ScSiTe3 in P-31m, freestanding sheet, 2 monolayers / LDA / electron affinity: 5.0 eV
CuHg2BS4 in I-4, (100) surface, 5.4 Å film / r2SCAN / electron affinity: 3.6 eV
AgZnPO4 in I-4, (100) surface, 7.7 Å film / LDA / electron affinity: 5.2 eV
NiTaO4 in I41md, (110) surface, 11.6 Å film / HSE06 / electron affinity: 6.8 eV
Ag2SiTe3 in Cc, (010) face, 19.9 Å thick / r²SCAN+D3(BJ)-ATM / electron affinity: 4.4 eV
AsISr2 in R-3m, (11-20) face, 9.1 Å thick / PBEsol / electron affinity: 2.4 eV
barium pyrovanadate in C2/m, (110) face, 12.3 Å thick / r2SCAN / electron affinity: 2.2 eV
Al2InP3 in Cc, (010) face, 11.9 Å thick / HSE06 / electron affinity: 4.0 eV